First-principles data

SrSnSeTe (space group Pmm2); PBEsol; hole effective mass (harmonic mean over directions) 0.106 m_e; Voigt–Reuss–Hill shear modulus 17.41 GPa; VRH Young's modulus 44.86 GPa; VRH Poisson's ratio 0.288; polycrystalline longitudinal sound velocity 3.303 km/s
LiYLuF7 (space group Amm2); AM05 (remark: doubtful); hole effective mass (harmonic mean over directions) 3.264 m_e
CaBi2ZrO6 (space group R-3); SG4; hole effective mass (harmonic mean over directions) 1.422 m_e; Voigt–Reuss–Hill shear modulus 48.17 GPa; VRH Young's modulus 121.4 GPa; elastic stiffness c11 168.9 GPa; elastic stiffness c12 75.42 GPa
CdMg3SeTe3 (space group Amm2); PBEsol; hole effective mass (harmonic mean over directions) 0.386 m_e; Voigt–Reuss–Hill shear modulus 12.68 GPa; VRH Young's modulus 34.39 GPa; VRH Poisson's ratio 0.356; polycrystalline longitudinal sound velocity 3.663 km/s
Y4S3O4 (space group Amm2); PBEsol; hole effective mass (harmonic mean over directions) 0.871 m_e; Voigt–Reuss–Hill shear modulus 48.23 GPa; VRH Young's modulus 125.1 GPa; VRH Poisson's ratio 0.297; polycrystalline longitudinal sound velocity 5.935 km/s
CsRb3Au2HCl (space group Pm); r2SCAN (remark: doubtful); hole effective mass (harmonic mean over directions) 1.173 m_e
Li2Ag2TiSe4 (space group C222); PBEsol; hole effective mass (harmonic mean over directions) 0.603 m_e
ordered Mg0.5Hg0.5O (space group R-3m); r2SCAN; hole effective mass (harmonic mean over directions) 1.345 m_e
MgCd2Zn3S6 (space group P3m1); r2SCAN; hole effective mass (harmonic mean over directions) 0.596 m_e
Ag2WSe4 (space group I-42m); SCAN; hole effective mass (harmonic mean over directions) 0.684 m_e
Ag4Cd2Si2Se7S (space group Pm); AM05; hole effective mass (harmonic mean over directions) 0.412 m_e
BaSrCa2I8 (space group Immm); optB88-vdW; hole effective mass (harmonic mean over directions) 1.514 m_e; max. Γ phonon freq. (computed cell) 185.8 1/cm
ordered Hf0.75Zr0.25O2 (space group P1); PBEsol; hole effective mass (harmonic mean over directions) 1.929 m_e; Voigt–Reuss–Hill shear modulus 111.3 GPa; VRH Young's modulus 285.4 GPa; max. Γ phonon freq. (computed cell) 722.5 1/cm; mixing energy relative to HfO2 and ZrO2 in the Pca21 structure 0.159 meV atom⁻¹; VRH Poisson's ratio 0.282
Au2GeSe3 (space group Cc); PBEsol; hole effective mass (harmonic mean over directions) 0.640 m_e; Voigt–Reuss–Hill shear modulus 14.53 GPa; VRH Young's modulus 37.33 GPa; VRH Poisson's ratio 0.285; polycrystalline longitudinal sound velocity 2.421 km/s
BeHg2Te3 (space group Cmc21); PBEsol; hole effective mass (harmonic mean over directions) 0.122 m_e; Voigt–Reuss–Hill shear modulus 19.88 GPa; VRH Young's modulus 52.29 GPa; VRH Poisson's ratio 0.315; polycrystalline longitudinal sound velocity 3.146 km/s
CaMo2O4 (space group I4_1/amd); r2SCAN; hole effective mass (harmonic mean over directions) 0.853 m_e; maximum local spin moment 1.676 μB